Formula & System & observed & Theory & Remark & Result \\
\hline
amorphous Al2O3/Re3Ta interface & - & - & r2SCAN with HSE06 band edges & a learned potential made the glass; doubtful & Schottky barrier Φp 4.177 eV \\
crystalline Nb3AlN4 on amorphous HfO2 with 2 O/nm² between them & - & - & DFT-r2SCAN & a learned potential made the glass; this method failed its lab check & effective workfunction Φ_eff 4.134 eV \\
Ta(111) on top of BaMoO4(001) & - & - & r2SCAN+rVV10 with HSE06 band edges & this method failed a lab check: a barrier's change between two metals on one substrate & Schottky barrier Φn 0.74 eV; Schottky barrier Φp 4.78 eV \\
CsPbF3(100) on a CaHBr(001) substrate & - & - & r2SCAN+rVV10 & - & work of interfacial separation 0.17 J/m^2; d_min (film–substrate) 3.42 Å; interfacial dipole shift -0.12 eV \\
Cu(001) on CaF2(111) (fluorite structure) & - & Cu on CaF2: work of adhesion = 0.3 J/m² (1593 K, liquid metal, in helium, contact angle) & r2SCAN+rVV10 & this method failed a lab check: a work of adhesion's change between two substrates & work of separation (WoS) 0.46 J/m^2; min(W_sep, 2γ_metal) 0.46 J/m^2; Young's contact angle 141 degrees \\
Al/InAlAs2(001) Schottky contact & - & - & DFT-r2SCAN & - & γ_int 0.89 J/m^2 \\
In substituting for Si at the MoSi2(001)/Si(110) interface & 1.59×10¹⁴ per cm² & - & DFT-HSE06 & an idealized interface; the same calculation in r2SCAN failed its lab check & n-type Schottky barrier height 0.74 eV; valence-band Schottky barrier 0.41 eV \\
RhPb2/ZnO(10-10) Schottky contact & - & - & r2SCAN with HSE06 band edges & this method failed its lab check & Schottky barrier Φn 0.43 eV; Schottky barrier Φp 2.07 eV \\
Zr2Pd on 3C-SiC(001) & - & - & DFT-r2SCAN & - & γ_int 1.33 J/m^2 \\
In0.0625Al0.8125Ga0.125N/AlN on AlN(0001) & - & - & HSE06+SOC & - & conduction-band offset (AlN minus In0.0625Al0.8125Ga0.125N) 0.656 eV; theoretical Eg(In0.0625Al0.8125Ga0.125N) 4.742 eV; theoretical Eg(AlN) 5.636 eV \\
1L h-BN contacted by Hf(0001) & - & - & r2SCAN+rVV10 with HSE06 band edges & - & Schottky barrier Φn 2.026 eV; Schottky barrier Φp 3.594 eV \\
Os/3C-SiC(110) Schottky contact & - & - & r2SCAN with HSE06 band edges & this method failed its lab check & Schottky barrier Φn 0.79 eV; Schottky barrier Φp 1.43 eV \\
ZnTiO3(10-14) on a cubic HfO2(110) substrate & - & - & r2SCAN+rVV10 & - & work of interfacial separation 1.87 J/m^2; d_min (film–substrate) 1.82 Å; interfacial dipole shift 1.09 eV \\
FePt(100) on top of LaTaO4(001) & - & - & r2SCAN+rVV10 with HSE06 band edges & this method failed a lab check: a barrier's change between two metals on one substrate & Schottky barrier Φn 0.53 eV; Schottky barrier Φp 4.47 eV \\
PdS(001) on a Ge(100) substrate & - & - & r2SCAN+rVV10 & - & work of interfacial separation 1.59 J/m^2; d_min (film–substrate) 2.31 Å; interfacial dipole shift 0.82 eV \\
Na2O(110)/LaOS(201) junction & - & - & r2SCAN+rVV10 with HSE06 band edges & - & valence-band offset (Na2O minus LaOS) -0.58 eV; conduction-band offset (Na2O minus LaOS) 0.50 eV \\
YPb2/AlN(000-1) Schottky contact & - & - & DFT-r2SCAN & - & γ_int 1.28 J/m^2 \\
WB2/Ge(001) Schottky contact & - & - & r2SCAN with HSE06 band edges & this method failed its lab check & Schottky barrier Φn 0.49 eV; Schottky barrier Φp 0.16 eV \\
SrGeO3/SrTiO3 interface, pseudomorphic on SrTiO3(001) & - & - & a dielectric-dependent hybrid+SOC & - & valence-band offset (SrGeO3 minus SrTiO3) -0.143 eV; theoretical Eg(SrGeO3) 2.206 eV; theoretical Eg(SrTiO3) 3.447 eV \\
In0.3125Al0.6875As0.75P0.25/GaAs interface, pseudomorphic on GaAs(001) & - & - & HSE06+SOC & - & conduction-band offset (GaAs minus In0.3125Al0.6875As0.75P0.25) -0.176 eV; valence-band offset (In0.3125Al0.6875As0.75P0.25 minus GaAs) -0.359 eV; theoretical Eg(In0.3125Al0.6875As0.75P0.25) 1.839 eV; theoretical Eg(GaAs) 1.304 eV \\
BAs(111)B on a BaAu2P4(011) substrate & - & - & r2SCAN+rVV10 & - & work of interfacial separation 1.59 J/m^2; d_min (film–substrate) 1.84 Å; interfacial dipole shift 0.08 eV \\
amorphous ZrO2/crystalline Ta3WC4 interface, with 4.5 O/nm² at the interface & - & - & DFT-r2SCAN & a learned potential made the glass & vacuum work function of the separated metal slab 6.727 eV \\
BaHfN2(001)/Ba3As2O8(0001) junction & - & - & r2SCAN+rVV10 with HSE06 band edges & - & valence-band offset (BaHfN2 minus Ba3As2O8) 3.68 eV; conduction-band offset (BaHfN2 minus Ba3As2O8) -0.45 eV \\
TaP(001) on top of cubic ZnS(100) & - & - & r2SCAN+rVV10 with HSE06 band edges & this method failed a lab check: a barrier's change between two metals on one substrate & Schottky barrier Φn 2.16 eV; Schottky barrier Φp 1.24 eV \\
Mo-ended MoB2(0001) (rhombohedral MoB2 structure) with an Ag(111) overlayer & - & - & r2SCAN+rVV10 & - & work of separation (WoS) 3.02 J/m^2; min(W_sep, 2γ_metal) 2.48 J/m^2; Young's contact angle 0 degrees; interfacial spacing d 2.32 Å \\
Co2B on GaN(0001) & - & - & DFT-r2SCAN & - & γ_int 2.47 J/m^2 \\
MgAl2O4(100) on a Cu(100) substrate & - & - & r2SCAN+rVV10 & this method missed its lab check & out-of-plane high-frequency dielectric constant of the film 2.94 \\
TaO2(110) on a MgS(100) substrate & - & - & r2SCAN+rVV10 & this method failed a lab check: work of separation & work of interfacial separation 0.84 J/m^2 \\
ZnTe(100) on a K2UO4(001) substrate & - & - & r2SCAN+rVV10 & - & work of interfacial separation 0.61 J/m^2; d_min (film–substrate) 1.97 Å; interfacial dipole shift 2.70 eV \\
Mo-ended SrMoO3(001) (cubic perovskite structure) with a Cr(110) overlayer & - & - & r2SCAN+rVV10 & - & work of separation (WoS) 2.66 J/m^2; min(W_sep, 2γ_metal) 2.66 J/m^2; Young's contact angle 99 degrees; interfacial spacing d 1.48 Å \\
amorphous Al2O3/Cr3Ir interface & - & - & DFT-r2SCAN & a learned potential made the glass & vacuum work function of the separated metal slab 4.293 eV; work of separation with slabs frozen at the interface geometry 2.378 J/m^2 \\
Pt(111) on LaAlO3(10−14) (rhombohedral perovskite structure) & - & - & r2SCAN+rVV10 & - & interfacial spacing d 1.98 Å \\